copper [No. 225], ordered As-for-Cu substitution (1 per 16 Cu sites), neutral Cu15As cell of symmetry Im-3m; r2SCAN; mean lattice constant a (of the host's cell) 3.604 Å
W [Im-3m], ordered alloy with Al on 1 of 16 W sites, neutral W15Al cell of symmetry Pm-3m; RPBE; mean lattice constant a (of the host's cell) 3.189 Å